With r²SCAN, we obtain for a (0001)-oriented Al₃ReO₆ surface (space group R-3) a surface energy per unit area of 1.8 J m-2. With r²SCAN, we obtain for CsAlSe₂ (space group C2/c) an E_form of -1.4 eV atom⁻¹. Calculations on a (0001)-oriented ScNb₃S₆ surface (space group P6₃22) with r²SCAN yield a VBM depth below vacuum of 2.5 eV. Calculations on Ca2Hf7O16 (space group P-31m) with HSE yield a calculated lowest direct bandgap of 5.55 eV and a bandgap calculated with spin–orbit coupling (SOC) of 5.55 eV. With HSE, we obtain for TlHfF7 (space group P21) a calculated VBM–CBM gap of 5.3 eV. With r²SCAN, we obtain for Be₂GaGeSiN₅ (space group C222) a bulk elastic modulus of 218 GPa. With r²SCAN, we obtain for Zr₅CN₄ (space group Cmcm) a calculated density of 7.09 g/cm3, an energy above the lowest-energy combination of other phases of 25 meV/atom, a crystal binding energy relative to isolated atoms of 7.27 eV atom⁻¹ and a Fermi-level density of states of 0.25 per eV per atom. With r²SCAN+rVV10, we obtain for a (1 0 1)-oriented ZnIn₁₆Al₁₄SiP₃₂ surface (space group P1) a surface energy per unit area of 1.0 J m-2. With r²SCAN+rVV10, we obtain for Rb₄Y₂CdHfO₈ (space group Cmce) a net magnetic moment μ of 0.0 μB/atom. Calculations on Se₈O₁₅ (space group C2) with G₀W₀@r²SCAN yield an offset of the lowest direct bandgap above the fundamental bandgap in one-shot GW before excitonic corrections of 0.00 eV. With r²SCAN+U, we obtain for Ni₄PtO₆ (space group Fddd) an E_form of -1.0 eV atom⁻¹. Calculations on CuMg₁₂BS₁₄ (space group P1) with r²SCANh yield a calculated VBM–CBM gap of 3.0 eV.